When the gas-phase reaction WCl6 + NH3 → WCl5(NH2) + HCl is calculated with ωB97M(2)//PBE0-D3(BJ) (remark: not checked against measurements; the barrier from the reactants' complex may be much higher), the ΔH‡ (298 K), one step, relative to separated reactants is 74.6 kJ/mol.

When the reaction in which OH⁻ cleaves the B–O bond of the borosilicate glass model fragment BF2-OSi(OH)3 in an aqueous medium (associative alternative to the lowest reaction path identified, at 1 M etchant with 3 more explicit waters) is calculated with LC-ωPBE-D3(BJ)/SMD//B3LYP-D4 (remark: this method missed its lab check; rough, as a constrained structure stands in for a saddle), the effective activation Gibbs energy at 25 °C (maximum rise above the lowest preceding minimum, reactants included) is 97.8 kJ/mol.

When an isolated system of one neutral beryllium atom and one neutral zirconium atom (lowest state found, V(r)/(Z_1Z_2e²/4πε_0r)) is calculated with scalar-relativistic r²SCAN (remark: not checked against measurements), the Coulomb screening factor for atoms 0.35 Å apart is 0.151, the Coulomb screening factor for atoms 0.4 Å apart is 0.123, the Coulomb screening factor for atoms 0.45 Å apart is 0.100, the Coulomb screening factor for atoms 0.5 Å apart is 0.0828 and the Coulomb screening factor for atoms 0.6 Å apart is 0.0580.

We ran r2SCAN on silicon segregated at the Mo(110)∥Ru(0001) coincidence interface (1.05 nm² of interface per solute atom, supercell with 15:16 surface cells, rotation angle 24.7°, in-plane strains in Ru of 3% and 0.9%) (remark: not checked against measurements; an idealized interface, with no sites tried inside the Ru) and found that its E_seg at the most favorable segregation site, relative to a substitutional site in bulk Mo (negative if bound) is -0.58 eV.

We ran PBEsol ΔSCF on r²SCAN+rVV10 geometries on a Cl atom (in Cl3Ge; bonded to Ge, and to Al of the surface; one of 2 alike) of reacted GeCl4 (split into Cl3Ge (on Al and Ni) and Cl (on Al and Ni)) on bare NiAl(110) surface (surface coverage 1.08 nm⁻²) (remark: its lab check passed, but had no case like this; other products may be lower) and found that its Cl 2p3/2 BE (vs. E_F, one-point calibration to experiment) is 198.73 eV.

When the etch step (*O)3SiF + PF3(g) → (*O)2SiF2 + *OPF2 (PF3 breaking the Si-O back bond) on hydroxylated (101) face of α-cristobalite (SiO2) bearing 4.9 Q³ silanols per nm² (computational cell spanning 1.63 nm² in the surface plane) is calculated with transition-state theory on HSE06-D3(BJ)//r²SCAN+rVV10 (remark: r2SCAN+rVV10 missed its lab check on barriers), the log10 reaction rate (s⁻¹ per free site, from gas, 1 Torr, 25 °C) is -32.1, the log10 reaction rate (s⁻¹ per free site, from gas, 1 Torr, 250 °C) is -17.9, the log10 reaction rate (s⁻¹ per free site, from gas, 1 Torr, 600 °C) is -10.1, the log10 of the rate constant in s⁻¹ for reaction from the adsorbed state at 25 °C is -25.8, the log10 of the rate constant in s⁻¹ for reaction from the adsorbed state at 250 °C is -9.8 and the log10 of the rate constant in s⁻¹ for reaction from the adsorbed state at 600 °C is -1.3.

We ran HSE06 on oxygen interstitial defect in a-In-Zn-O, In/Zn = 2/1 (at a site where it rests at charge 0 as a peroxide ion, with O bonded to In at 2.18 Å, In at 2.28 Å, In at 2.38 Å, In at 2.59 Å, and O bonded to In at 2.23 Å, In at 2.33 Å, In at 2.49 Å, Fermi level at the conduction band minimum, against ½O2) (remark: a learned potential made the glass; not checked against measurements, and a related check on crystals missed; a single hole may be bound too weakly; one site in one model; a lower form of another sort isn't counted) and found that its ΔE_f (charge -1) is 0.81 eV.

We ran r2SCAN on a Zn atom (bonded to 3 O; to 4 O without the defect; 2.57 Å from the defect) at an O vacancy holding two H (charge 0; as two H on metals; the missing O was bonded to 1 In and 3 Zn; nearest metals Zn at 1.8 Å, In at 2.1 Å, Zn at 2.1 Å, Zn at 2.6 Å and Zn at 3.5 Å) in non-crystalline In–Ga–Zn oxide with [In]:[Ga]:[Zn] = 1:1:2 (remark: not checked against measurements; a learned potential made the glass; with the core hole its sign may differ) and found that its initial-state ΔBE(Zn 1s) vs. the Zn mean in the defect-free film is 0.80 eV and its defect-induced initial-state shift in the Zn 1s binding energy of the same atom is 0.70 eV.

We ran r²SCAN on r²SCAN+rVV10 geometries on a surface Ir atom (bonded to 9 Ir, and to S of the adsorbate; 0.1 Å above the adsorbate-free surface's top heavy atom; one of 3 alike) beside reacted SF4 (split into F3S (on Ir) and F (on Ir)) on pristine Ir(111) (surface coverage 0.98 nm⁻²) (remark: other products may be lower) and found that its net Bader charge of the iridium atom in the ground state is 0.00 e and its Bader charge of Ir with the core hole (hole charge included) is -0.16 e.

We ran CCSD(T)//ωB97X-D3(BJ) on the gas-phase ion-pair formation e⁻ + MeSO3H → CH2SO2OH⁺ (as loosely held pieces) + H⁻ + e⁻ (parent molecule: methanesulfonic acid) (remark: not checked against measurements; DFT may falsely share the charge between the ion's pieces) and found that its minimum energy thermochemically required for the reaction at 0 K is 10.48 eV.

We ran ωB97X-D3(BJ) on gaseous SiMe3(O2CH)⁺ (doublet, cation of: (formato)trimethylsilane) and found that its minimum center–ligand bond length r(Si–C) is 1.834 Å, its longest Si–C distance from the central atom to a ligand is 2.432 Å, its minimum center–ligand bond length r(Si–O) is 1.795 Å, its longest Si–O distance from the central atom to a ligand is 1.877 Å, its smallest angle between two Si–C bonds at the same Si atom is 91 ° and its widest C–Si–C angle is 126 °.

When SiC (polytype 3C, space group F-43m, dopant Bi, Si-site dopant occupancy 3.12%, concentration 1.5×10²¹ cm⁻³) (periodic neutral impurities, r2SCAN lattice of the undoped host) is calculated with r2SCAN (remark: the same calculation in HSE06 missed its lab check), the relative shift in the optical (conductivity) effective mass caused by the spin–orbit interaction (undoped host, rigid-band model, matched electron concentration) is 0.0 %.

We ran r2SCAN on the Σ21 (4-21)[11-2] symmetric tilt grain boundary in diamond-cubic Si and found that its largest interstitial site radius, taken to the nearest atomic centre rather than the atom's surface is 2.76 Å.

When Al(CH3)Cl2* → Al(CH3)Cl* + Cl* on the Al-terminated RuAl(100) surface is calculated with harmonic transition-state theory on r²SCAN+rVV10//rev-vdW-DF2 (remark: the same calculation in rev-vdW-DF2 missed its lab check on barriers), the log10 of the rate constant of the forward reaction in s⁻¹ at 200 °C is 6.1, the log10 of the rate constant of the forward reaction in s⁻¹ at 300 °C is 7.4, the log10 of the rate constant of the forward reaction in s⁻¹ at 400 °C is 8.2, the log10 of the reverse rate constant in s⁻¹ at 300 °C, per site at unit coverages is 11.7 and the common logarithm of the reaction probability per molecule striking the surface from the gas at 300 °C is 0.0.

We ran r2SCAN on the Mg_Si-Si_N associate in beta-trisilicon tetranitride (P63/m, no. 176) (charge -2, C1 but nearly Cs symmetry, local vibrational mode: the 2nd highest of 4 found about its light atoms, mostly of atoms other than the defect's Mg) (remark: further local modes may be missing) and found that its ω_harm is 1198 1/cm.

When tungsten in place of an tantalum atom in amorphous Ni50Ta50 (unweighted average over sites) is calculated with RPBE on r²SCAN geometries (remark: not checked against measurements; a learned potential made the glass; only 2 sites gave a value), the substitution energy relative to bulk W and bulk Ta is 0.28 eV.

We ran r2SCAN on polar orthorhombic (Pca21) Hf0.5Zr0.5O2 with Eu on 18.8% of the cation sites and compensating vacancies on 4.69% of the O sites (stress-free, one quasi-random Hf13Zr13Eu6O61 cell, single domain, axis 1 the long one and 3 along the polarization as counted from fluorite) (remark: not checked against measurements; the polar phase is strongly distorted; a more distorted form of the stress-free polar phase is lower) and found that its elastic stiffness C11 is 310 GPa, its elastic stiffness C22 is 361 GPa, its elastic stiffness C33 is 356 GPa, its elastic stiffness C23 is 130 GPa, its elastic stiffness C13 is 105 GPa and its elastic stiffness C12 is 129 GPa.

We ran LAK on r²SCAN geometries on an O atom (bonded to 1 In and 2 Ga; 3.91 Å from the defect) at interstitial H (charge -1; as a hydroxyl; nearest metals Zn at 2.5 Å, In at 2.6 Å, Zn at 2.6 Å, In at 3.0 Å and Zn at 3.0 Å) in amorphous InGaZnO4 of low density (4.75 g/cm³) (remark: such values missed their lab check; a learned potential made the glass; it may ionize in a larger cell; metals trap two of the electrons, and in HSE06 such forms are almost never as stable as charge +1) and found that its C_Q (e²qQ/h) of ¹⁷O is 4.93 MHz.

When an O vacancy in a stack of amorphous Al2O3 sandwiched between W(110) electrodes, with an excess of 6.2 O per nm² (in the a-Al2O3 dielectric, 3.8 Å from the terminating plane of the electrode at interface 1, first shell of 3 Al, density per area 8.8×10¹³ cm⁻²) is calculated with HSE06 (remark: one site in one model; only metastable here; unstable Bader basins), the Bader charge transfer from defect to electrode, in electrons gained by the electrode is 0.81.

We ran transition-state theory with Eckart tunneling on CCSD(T)//ωB97X-D3(BJ) on the homogeneous gas-phase protolytic reaction between TiBr4 and CH3OH producing Ti(CH3O)Br3 and HBr (remark: the same calculation in ωB97M-V missed its lab check on rates; its basis overbinds saddles with such heavy atoms, so the barrier is probably too low) and found that its log₁₀ of the rate coefficient in cm³ molecule⁻¹ s⁻¹ at 100 °C in the high-pressure limit is -17.2, its log₁₀ of the rate coefficient in cm³ molecule⁻¹ s⁻¹ at 200 °C in the high-pressure limit is -16.4, its log₁₀ of the rate coefficient in cm³ molecule⁻¹ s⁻¹ at 300 °C in the high-pressure limit is -15.9 and its log₁₀ of the rate coefficient in cm³ molecule⁻¹ s⁻¹ at 400 °C in the high-pressure limit is -15.5.

We ran LAK with a full core hole on r²SCAN geometries on an O atom (neighbours Zn at 2.00 Å (which has 4 O), Zn at 2.05 Å (4 O), In at 2.06 Å (5 O), Zn at 2.11 Å (4 O)) in non-crystalline In–Ga–Zn oxide with [In]:[Ga]:[Zn] = 2:1:1 (quenched structure 3, no defects, broadening of 1 eV, energy axis shifted so the ZnO peak matches experiment) (remark: not checked against measurements; a learned potential made the glass) and found that its oxygen K-shell absorption cross-section σ at the spectrum's only peak is 1.16 Mb.

When Cr on Al's site in Al (Fm-3m) is calculated with PBEsol (remark: this method missed its lab check), the formation energy relative to the unstrained crystal at -1.5% hydrostatic volume strain is -69 meV, the formation energy relative to the unstrained crystal at +1.5% hydrostatic volume strain is 67 meV, the strain-induced change in formation energy, (111) biaxial strain of +2% is 100 meV, the change in defect formation energy at -1% strain under uniaxial stress along [100] is -11 meV and the change in defect formation energy at +1% strain under uniaxial stress along [100] is 16 meV.

When the gas-phase reaction AlH(CH3)F → Al(CH3) + HF is calculated with ωB97M(2)//PBE0-D3(BJ) (remark: not checked against measurements), the reaction enthalpy at 298 K is 292.8 kJ/mol.

When a Pca2_1 Hf0.5Zr0.5O2(001) ferroelectric capacitor with RuAl(110) top and bottom electrodes in short circuit (8 cation planes thick, ordered alloy, CsCl-type RuAl strained to fit the film, abrupt single-domain model, polarization counted from cubic fluorite, polarized from bottom to top, with one O moved from the film's outermost layer into the electrode at the bottom interface, one per 79 Å², neutral cell, planes counted from the interface that the polarization points away from) is calculated with r²SCAN+rVV10 (remark: not checked against measurements), the mean Bader charge per cation in cation plane 1 is 2.45 e, the mean Bader charge per cation in cation plane 2 is 2.67 e, the mean Bader charge per cation in cation plane 3 is 2.67 e, the mean Bader charge per cation in cation plane 4 is 2.67 e, the mean Bader charge per cation in cation plane 5 is 2.67 e and the mean Bader charge per cation in cation plane 6 is 2.67 e.

We ran transition-state theory on rev-vdW-DF2//r²SCAN+rVV10 on the reaction aniline → C6H6N* + H* (by C-H scission) on 1 ML H(fcc)/Ru(0001) (supercell area 1.01 nm², p_gas = 10 Pa) (remark: this method missed its lab check on sticking probabilities; with estimated vibrations) and found that its log10 of the rate constant from the adsorbed state in s⁻¹ at 250 °C is -6.8.

We ran optB88-vdW//rev-vdW-DF2 on Mo5Si3(110)-Si surface carrying an atomic O adlayer (1.01 nm² of surface per periodic cell) (remark: not checked against measurements; lies above a mixture of thinner and denser layers in rev-vdW-DF2) and found that its E_form per adsorbate (mean, 11.9 nm⁻², O2(g) reference) is -3.45 eV.

We ran optB88-vdW//rev-vdW-DF2 on the Langmuir–Hinshelwood step Al(CH3)(a) + H(a) → Al(a) + CH4(a) on the (111) face of Rh (remark: this method puts whole depositions too far uphill) and found that its reaction energy at infinite separation of the adsorbed species is 0.55 eV.

When an In atom (neighbours O at 2.12, 2.19, 2.21, 2.26 and 2.26 Å; nearest metal In at 3.11 Å; 2.02 Å from the defect) with the most spin in its sphere at an O vacancy (charge +1; the missing O was bonded to 4 In; nearest metals In at 2.0 Å, In at 2.0 Å, In at 2.3 Å, In at 3.6 Å and In at 3.7 Å) in non-crystalline In–Ga–Zn oxide with [In]:[Ga]:[Zn] = 5:1:3 is calculated with HSE06 on r²SCAN geometries (remark: not checked against measurements; a learned potential made the glass; it may ionize in a larger cell; this method's Ga and In couplings were 30 to 70% too small in two measured radicals; the isotropic part lacks core polarization; this form is never the stable one in HSE06), the ¹¹⁵In isotropic hyperfine coupling constant is 1583 MHz, the smallest-magnitude principal value of the ¹¹⁵In hyperfine tensor is 1535 MHz, the ¹¹⁵In hyperfine coupling tensor principal component (intermediate in magnitude) is 1537 MHz and the ¹¹⁵In hyperfine interaction along the principal axis of strongest coupling is 1678 MHz.

We ran HISS + transition-state theory with a kT/h prefactor on a regular O atom near the interface of HfO2/SiO2 on Si(001) (2.2 Å into the amorphous SiO2 from interface 4, the lower (001) face of Si against SiO2, total charge +1, reaction: H in a bond of the channel → H on the interface's O) (remark: one path at one site in one model; not checked against measurements) and found that its order of magnitude, log10(k/s⁻¹), of the forward rate with zero-point vibrational energy correction at 125 °C is -3.0, its order of magnitude, log10(k/s⁻¹), of the forward rate with zero-point vibrational energy correction at 400 °C is 3.7, its base-10 logarithm of the reverse rate constant (s⁻¹) including zero-point energy at 125 °C is -2.8 and its base-10 logarithm of the reverse rate constant (s⁻¹) including zero-point energy at 400 °C is 3.8.

When Ni dissolved interstitially in amorphous silicon nitride SiN:H with 20% H (net charge 0, mean of per-cell minimum-energy sites) is calculated with r2SCAN (remark: this method missed its lab check; the glass is a bond-switching model), the minimum interatomic distance to Ni is 1.51 Å.

We ran r2SCAN on a Ga atom (bonded to 4 O; to 5 O without the defect; 2.36 Å from the defect) at an O vacancy (charge 0; the missing O was bonded to 1 In and 3 Ga; nearest metals Ga at 1.4 Å, Ga at 1.5 Å, Ga at 2.4 Å, In at 2.4 Å and Ga at 3.2 Å) in non-crystalline In–Ga–Zn oxide with [In]:[Ga]:[Zn] = 1:3:2 (remark: such values missed their lab check; a learned potential made the glass) and found that its ⁷¹Ga C_Q is -12.6 MHz and its EFG asymmetry parameter η is 0.67.

We ran ωB97X-D3(BJ) on gaseous P(SH)2⁻ (singlet, anion of: bis(sulfanyl)phosphorus) and found that its distance between the central P atom and a coordinating S atom is 2.137 Å and its bond angle ∠(S–P–S) is 103 °.